LiCs2PO4 (Cmc21, orthorhombic), Mg_Li center, 1/4 substitution; r2SCAN meta-GGA; energy of substitution: 1.80 eV
BiGa2In6 (C2/m, monoclinic); PET-OMAD-S (machine-learned potential); ΔE_f: 0.03 eV/atom
Sn2ZrHf2Se10 (P-3m1, trigonal), Se_Sn^{0} center, pure-element reservoirs, 45-atom supercell; rVV10; formation enthalpy: 1.37 eV
SrTiPt2Al (I-4m2), neutral Sr vacancy, 25-atom cell, from the pure elements; r2SCAN+D3(BJ); formation enthalpy: 3.60 eV